First-principles data

- surface reaction BCl₂_ads → BCl_ads + Cl_ads on Mo(110) with 23.2 × 10¹⁴ cm⁻² of preadsorbed B, A = 1.12 nm²: optB88-vdW//rev-vdW-DF2 (remark: not checked against measurements) reaction energy (each species adsorbed separately) -0.62 eV
- loss of one H atom from adsorbed CHC(O)O to the Ru(101̄5) surface, leaving CC(O)O* and H*: optB88-vdW//rev-vdW-DF2 (remark: not checked against measurements) reaction energy (each species adsorbed separately) -0.59 eV